Calculated properties

| Crystal | Symmetry | Method | Computed band gap [eV] |
|---|---|---|---|
| Ti2As | P-62m | LAK | 0.0 |